DFT results

Task: estimate the r2SCAN ΔSCF on r2SCAN+rVV10 geometries result for a surface O atom (bonded to Si, and to Si of the adsorbate; level with the adsorbate-free surface's top heavy atom) beside the adsorbed product of the step O-SiH(NMe2)2* + O3 → O-SiH(NMe2)(NMeCH2-OOOH)* (earlier: SiH(NMe2)3 binds at O-H and loses NMe2 as HNMe2) on (101) face of alpha-cristobalite SiO₂ carrying 4.9 hydroxyls per square nanometre as single silanols (coverage = 0.61/nm2) (remark: its lab check passed, but had no case like this; the product may have lower forms).
Answer: O 1s binding energy (referenced to the vacuum level of the adsorbate-free surface, calibrated to one measured line) 537.78 eV, O 1s core-level shift with respect to the substrate line -0.20 eV, O 1s CLS in the initial-state approximation, relative to the substrate peak -0.10 eV and relaxation contribution to the O 1s chemical shift with respect to the substrate peak -0.10 eV

Q: What does PBEsol ΔSCF on r2SCAN+rVV10 geometries give for a surface O atom (bonded to 2 Hf, and to Sn of the adsorbate; 0.6 Å below the adsorbate-free surface's top heavy atom) beside the adsorbed product of the step O-H* + O-Sn(NMe2)3* → (O)2Sn(NMe2)2* + HNMe2 (earlier: Sn(NMe2)4 binds at O-H and loses NMe2 as HNMe2) on hydroxylated monoclinic HfO2(-111), with 2.3 terminal OH and 2.3 bridging OH per nm² (coverage 0.76 per nm²) (remark: its lab check passed, but had no case like this; the product may have lower forms)?
A: The O 1s binding energy (referenced to the vacuum level of the adsorbate-free surface, calibrated to one measured line) is 535.66 eV and the O 1s core-level shift with respect to the substrate line is 0.32 eV.

Q: What does PBEsol ΔSCF on r2SCAN+rVV10 geometries give for an O atom (bonded to H and O) of intact adsorbed H2O2 on pristine cobalt (0001) substrate (coverage = 1.19/nm2) (remark: at best metastable, as a reacted form is lower)?
A: The E_B(O 1s) (E_F = 0, calibrated to one experimental line) is 531.64 eV.

Task: estimate the r2SCAN ΔSCF on r2SCAN+rVV10 geometries result for a surface O atom (bonded to H and In, and to Al of the adsorbate; 0.7 Å above the adsorbate-free surface's top heavy atom) beside the adsorbed product of the step O-H* + O-AlCl2* → (O)2AlCl* + HCl (earlier: AlCl3 monomer binds at O-H and loses Cl as HCl) on amorphous InGaZnO₄ with 6.9 OH groups/nm² (coverage = 0.86/nm2) (remark: its lab check passed, but had no case like this; one small patch, and a learned potential made the glass; the surface is metastable, as it has a lower form; the product may have lower forms).
Answer: O 1s binding energy (referenced to the vacuum level of the adsorbate-free surface, calibrated to one measured line) 536.72 eV, O 1s core-level shift with respect to the substrate line 2.17 eV, O 1s CLS in the initial-state approximation, relative to the substrate peak 0.35 eV and relaxation contribution to the O 1s chemical shift with respect to the substrate peak 1.82 eV

Q: What does r2SCAN ΔSCF on r2SCAN+rVV10 geometries give for an O atom (in C11H18OTi; bonded to C and Ti) of the adsorbed product of the step O-H* + O-Ti(C5Me5)(OMe)2* → (O)2Ti(C5Me5)(OMe)* + MeOH (earlier: Ti(C5Me5)(OMe)3 binds at O-H and loses OMe as MeOH) on hydroxylated anatase TiO₂(001) surface (4.7 terminal OH/nm²) (coverage = 0.78/nm2) (remark: its lab check passed, but had no case like this; the real surface's full reconstruction is left out; the product may have lower forms)?
A: The O 1s binding energy (referenced to the vacuum level of the adsorbate-free surface, calibrated to one measured line) is 536.83 eV, the O 1s core-level shift with respect to the substrate line is 1.18 eV, the O 1s CLS in the initial-state approximation, relative to the substrate peak is 0.32 eV and the relaxation contribution to the O 1s chemical shift with respect to the substrate peak is 0.86 eV.

Task: estimate the PBEsol ΔSCF on r2SCAN+rVV10 geometries result for a surface O atom (bonded to 3 La, and to Al of the adsorbate; 0.7 Å below the adsorbate-free surface's top heavy atom) beside the adsorbed product of the step O-AlMe(OiPr)* + H2O → O-Al(OH)(OiPr)* + CH4 (earlier: AlMe2(OiPr) monomer binds at O-H and loses Me as CH4) on hydroxylated (0001) surface of hexagonal La₂O₃ with 10.0 OH groups per nm² (coverage = 0.83/nm2) (remark: its lab check passed, but had no case like this; one of several forms of this termination; the surface is metastable, as it has a lower form; the product may have lower forms; a little less sure, as it converged slowly).
Answer: O 1s binding energy (referenced to the vacuum level of the adsorbate-free surface, calibrated to one measured line) 533.12 eV

Task: estimate the r2SCAN ΔSCF on r2SCAN+rVV10 geometries result for a surface O atom (bonded to 2 In, and to Mo of the adsorbate; 0.3 Å above the adsorbate-free surface's top heavy atom) beside intact adsorbed MoF6 on bare bixbyite In2O3(111) (coverage 0.56 per nm²) (remark: its lab check passed, but had no case like this; partly dissociated, with a bond stretched by over 18%; at best metastable, as a reacted form is lower; a bond of the surface opens).
Answer: O 1s binding energy (referenced to the vacuum level of the adsorbate-free surface, calibrated to one measured line) 536.23 eV, O 1s core-level shift with respect to the substrate line 1.29 eV, O 1s CLS in the initial-state approximation, relative to the substrate peak 1.02 eV and relaxation contribution to the O 1s chemical shift with respect to the substrate peak 0.27 eV

Q: What does PBEsol ΔSCF on r2SCAN+rVV10 geometries give for a surface O atom (bonded to Ga, and to Hf of the adsorbate; 0.1 Å below the adsorbate-free surface's top heavy atom) beside reacted HfCp(NMe2)3 (turned into C11H25HfN3 (with H2 from the slab, on O)) on hydroxylated β-Ga2O3(010), with 5.8 terminal OH and 5.8 bridging OH per nm² (coverage 0.73 per nm²) (remark: its lab check passed, but had no case like this; other products may be lower)?
A: The O 1s binding energy (referenced to the vacuum level of the adsorbate-free surface, calibrated to one measured line) is 535.16 eV and the O 1s core-level shift with respect to the substrate line is -0.61 eV.

Q: What does r2SCAN ΔSCF give for an O atom (bonded to 1 Si at 1.66 Å and 3 Al at 1.96 to 2.05 Å; bonded to the added Si; 3.2 Å into the amorphous Al2O3 from the electrode's outer plane) at Si on Al's site (3.1 Å into the amorphous Al2O3 from the electrode's outer plane) in a stack of amorphous Al2O3 between W(110) electrodes with 6.2 more O per nm² (remark: atoms' shifts narrowly missed their lab check; one small model of the interface; the stack has a lower, rebuilt form; includes a wider rearrangement of the stack; the oxide's binding energies are probably too high)?
A: The O 1s core-electron binding energy (CEBE) from the Fermi level, with one-line calibration to experiment is 533.18 eV.

Q: What does r2SCAN ΔSCF give for an O atom (bonded to 2 Hf at 2.03 to 2.05 Å and 1 Zr at 2.23 Å; 2.8 Å from the defect's centre; 4.2 Å into the orthorhombic Hf0.5Zr0.5O2 from the electrode's outer plane that the polarization points towards) at Al on Zr's site (2.8 Å into the orthorhombic Hf0.5Zr0.5O2 from the electrode's outer plane that the polarization points towards) in a stack of orthorhombic Hf₀.₅Zr₀.₅O₂ capacitor with TiN(111) electrodes (remark: atoms' shifts narrowly missed their lab check; one small model of the interface; the stack's own moments are left out; the oxide's binding energies are probably too high)?
A: The O 1s core-electron binding energy (CEBE) from the Fermi level, with one-line calibration to experiment is 531.18 eV.

Task: estimate the HSE06 ΔSCF on r2SCAN+rVV10 geometries result for an O atom (bonded to H and C, and to Zn of the surface; donating an H bond to O) of intact adsorbed HCOOH on hydroxylated wurtzite ZnO(0001) (5.6 bridging OH/nm²) (coverage = 0.92/nm2) (remark: the slab has an unscreened polarization field; the slab's own field lowers the top's lines by roughly 0.2 eV against the substrate's; at best metastable, as a reacted form is lower; a bond of the surface opens).
Answer: O 1s binding energy (referenced to the vacuum level of the adsorbate-free surface, calibrated to one measured line) 535.80 eV and O 1s core-level shift with respect to the substrate line 2.69 eV

Task: estimate the RPBE ΔSCF on r2SCAN+rVV10 geometries result for a surface O atom (bonded to 3 Ru, and to Mo of the adsorbate; 0.2 Å above the adsorbate-free surface's top heavy atom) beside intact adsorbed Mo(NtBu)2(NMe2)2 on Ru(0001) slab with an ordered (2×2) overlayer of O adatoms in threefold hcp positions (¼ monolayer) (coverage = 0.57/nm2) (remark: its lab check passed, but had no case like this).
Answer: E_B(O 1s) (E_F = 0, calibrated to one experimental line) 530.60 eV

Task: estimate the PBEsol ΔSCF on r2SCAN geometries result for an O atom (bonded to 2 Hf at 1.97 to 2.12 Å and 1 La at 2.25 Å; bonded to the added La; 4.4 Å into the monoclinic HfO2(010) from the electrode's outer plane) at La on Hf's site (2.8 Å into the monoclinic HfO2(010) from the electrode's outer plane) in a stack of TiN(001)/m-HfO₂(010)/TiN(001) stack with 3.7 extra O atoms per nm² (remark: atoms' shifts narrowly missed their lab check; one small model of the interface; the oxide's binding energies are probably too high).
Answer: O 1s core-electron binding energy (CEBE) from the Fermi level, with one-line calibration to experiment 530.16 eV

Q: What does LAK ΔSCF on r2SCAN geometries give for an O atom (bonded to 3 Zr at 2.15 to 2.46 Å and 1 Pt at 2.16 Å; 2.2 Å into the amorphous ZrO2 from the electrode's outer plane) in a stack of amorphous ZrO2 between Pt(111) electrodes (remark: atoms' shifts narrowly missed their lab check; one small model of the interface; the oxide's binding energies are probably too high)?
A: The O 1s core-electron binding energy (CEBE) from the Fermi level, with one-line calibration to experiment is 529.44 eV.

Task: estimate the HSE06 ΔSCF on r2SCAN+rVV10 geometries result for a surface O atom (bonded to Ta, and to Al of the adsorbate; 1.2 Å below the adsorbate-free surface's top heavy atom) beside the adsorbed product of the step O-AlEt2* + H2O → O-AlEt(OH)* + C2H6 (earlier: AlEt3 monomer binds at O-H and loses Et as C2H6) on amorphous Ta₂O₅ with 4.7 OH groups/nm² (coverage = 0.79/nm2) (remark: its lab check passed, but had no case like this; one small patch, and a learned potential made the glass; the surface is metastable, as it has a lower form; the product may have lower forms).
Answer: O 1s binding energy (referenced to the vacuum level of the adsorbate-free surface, calibrated to one measured line) 534.65 eV and O 1s core-level shift with respect to the substrate line -0.66 eV

Task: estimate the PBEsol ΔSCF on r2SCAN+rVV10 geometries result for an O atom (in C4O4W; bonded to C; one of 4 alike) of the adsorbed product of the step W(CO)5* → W(CO)4* + CO* (earlier: W(CO)6 dissociates at its bond to CO) on pristine platinum (111) substrate (coverage = 0.94/nm2) (remark: its lab check passed, but had no case like this; the program warned about the relaxation's electronic state; the product may have lower forms).
Answer: E_B(O 1s) (E_F = 0, calibrated to one experimental line) 531.66 eV